Simulation summary

ZrO2: monoclinic ZrO2 with 1 C and 1 Y added, and 1 Zr removed, in charge state −1, structure be8027 | PBEsol | E − E_start: -0.29 eV